Within rVV10, a neutral I-site vacancy (site 2 of 2) in NbCl2I2 in Immm (relative to the pure elements, supercell of 40 atoms) is found to have a formation enthalpy of 2.29 eV.
Ca4Fe4P4C3N in I4mm was studied in PBEsol, where its formation enthalpy equals -0.50 eV atom⁻¹.
Within r2SCAN+D3(BJ)-ATM, Sc11Ti2Cu13O26 in P1 (pair in the far arrangement) (remark: doubtful: it includes the strain energy of another functional's geometry) is found to have an E_int of the pair (< 0 for attraction) of -0.576 eV.
Neutral antisite Al on the In sublattice (site 1 of 2) in Sc4In2AlN7 in Imm2 (relative to the pure elements, supercell of 28 atoms) was studied in LDA (remark: doubtful: it includes the strain energy of another functional's geometry), where its formation enthalpy equals -2.50 eV.
HfZr3Se4Te4 in Cm was studied in optB88-vdW, where its density of states within about 0.4 eV of the Fermi energy equals 0.230 states/eV per atom.
Within HSE06, Se on the C site in MgC2 in P4_2/mnm (1 of 32 replaced) is found to have a calculated largest energy gap near the Fermi level of 1.772 eV, a calculated ε(lowest unoccupied) − ε(highest occupied) of 1.257 eV, a total spin moment per cell of 2 μB and a largest local magnetic moment (spin contribution) of 0.730 μB.
Hf8FeCoZn2 in I4/mmm was studied in GAM, where its net magnetic moment μ equals 0.09 μB/atom.
The (100) face of ZrTaSi in P4/nmm (5.7 Å thick film) was studied in HISS (remark: doubtful: it includes the strain energy of another functional's geometry), where its surface energy γ equals 2.77 J/m².
Within PBEsol, Ca2AgIn in Fm-3m is found to have a formation enthalpy of -0.38 eV atom⁻¹.
Within WC, Ba4AsBr5 in Immm is found to have an effective mass of electrons of 0.46 mₑ.
Within PBEsol, ZrIr2Pd in P4/mmm is found to have a density of states within about 0.4 eV of the Fermi energy of 0.676 states/eV per atom.
Within LDA, the (001) face of ScGe3 in Cmcm (7.6 Å thick film) is found to have a calculated VBM–CBM gap of 0.00 eV.
Al substituting for Ga (8-fold site) in Ca2Au4AgGa3 in P-4m2 (8.33% Al) was studied in r2SCAN, where its cell parameter a equals 4.323 Å, its cell length c equals 11.06 Å, its mean distance between the dopant and its 8 nearest neighbours equals 2.858 Å and its ΔV_atom/V_atom equals -0.071 %.
As measured, undoped BaTiO3 (tetragonal perovskite) has a band gap of 3.2 eV (approximate value). Pt on the Ti site (site 1 of 2) in BaTiO3 in C222_1 (1 of 6 replaced) was studied in CAM-B3LYP, where its calculated largest energy gap near the Fermi level equals 6.456 eV and its calculated ε(lowest unoccupied) − ε(highest occupied) equals 6.456 eV.
The (10-11) face of Mo6Ni7 in R-3m (12.1 Å thick film) was studied in r2SCAN, where its surface energy γ equals 2.95 J/m².
When bulk ZnSe (cubic, F-43m) is measured, the band gap is 2.6 eV. The (101) surface of ZnSe in P42/mnm (10.4 Å film) was studied in PBEsol, where its calculated VBM–CBM gap equals 1.91 eV.